DFT results

Crystal, Case, Functional, Remark, a_iso(⁷³Ge) [MHz], ⁷³Ge axial hyperfine parameter b (defined by A∥ = a + 2b) [MHz]
diamond-cubic Ge, "In_Ge-N_Ge pair, at the measured lattice, charge -1, spin 1/2, about C3v symmetry, nucleus: Ge with 1 N at 2.06 Å and 3 Ge at 2.49 to 2.51 Å, with the most spin, mean of 3 alike", DD-PBE0 on HSE06 geometries, the cell is far too small for this state; sensitive to the k-mesh; the isotropic part lacks core polarization, -55.7, -1.88